In$_2$Pd$_5$Mn in Fmmm, #69; r2SCAN meta-GGA; mean Mn Bader volume 11.9 Å3; mean Pd Bader volume 17.3 Å3; mean In Bader volume 15.4 Å3
HfInCuSeS$_2$ in Cmcm, #63; r2SCAN meta-GGA; mean Cu Bader volume 12.7 Å3; mean In Bader volume 27.1 Å3; mean Hf Bader volume 12.6 Å3; mean Se Bader volume 26.4 Å3; mean S Bader volume 27.1 Å3
NiCuSbS$_3$ in P2$_1$2$_1$2$_1$, #19; r2SCAN meta-GGA; mean Cu Bader volume 13.0 Å3; mean Ni Bader volume 12.4 Å3; mean Sb Bader volume 22.6 Å3; mean S Bader volume 21.5 Å3
AlNiCoSc in F$\bar{4}$3m, #216; r2SCAN meta-GGA; mean Sc Bader volume 9.7 Å3; mean Co Bader volume 17.6 Å3; mean Ni Bader volume 18.0 Å3; mean Al Bader volume 9.1 Å3
Nb2Ni3Ru3 in Pmmm; r2SCAN meta-GGA; mean Nb Bader volume 12.1 Å3; mean Ni Bader volume 11.9 Å3; mean Ru Bader volume 15.5 Å3
IrBaP in P2$_1$3, #198; r2SCAN meta-GGA; mean Ba Bader volume 24.9 Å3; mean Ir Bader volume 24.4 Å3; mean P Bader volume 19.4 Å3
BaHg3Sb in I4mm; r2SCAN+rVV10; mean Ba Bader volume 29.4 Å3; mean Hg Bader volume 27.6 Å3; mean Sb Bader volume 34.9 Å3
ScCuKF$_6$ in C2, #5; r2SCAN+U; mean K Bader volume 20.6 Å3; mean Cu Bader volume 9.2 Å3; mean Sc Bader volume 8.2 Å3; mean F Bader volume 16.6 Å3